## Li3Ni3FeO8 (C2/m)
r²SCAN+U results
average volume per atom: 9 A^3/atom

## Ra2SiS4 (Pnma)
r²SCANh results
average volume per atom: 30 A^3/atom

## YPt5Sb (R-3m)
r²SCAN results
average volume per atom: 18 A^3/atom

## Ta2Co21B6 (Fm-3m)
r²SCAN results
formation energy per atom: -0.2 eV per atom

## YMg2Ir3 (P-3m1)
r²SCAN results
average volume per atom: 17 A^3/atom

## BaYCuFeO5 (P4mm)
r²SCAN+U results
magnetization M: 0.0 Bohr magnetons per atom

## BaPt4Si (Cmcm)
r²SCAN results
computed electronic band gap: 0.0 eV

## HgMn4Te4 (I4/mmm)
HSE06 results
computed direct gap Eg^dir: 2.18 eV